Computed values

Rh3Ir (P4/mmm); DFT-r2SCAN; reflectance (450 nm): 78 %; reflectance (550 nm): 82 %; reflectance (633 nm): 81 %; reflectance (650 nm): 81 %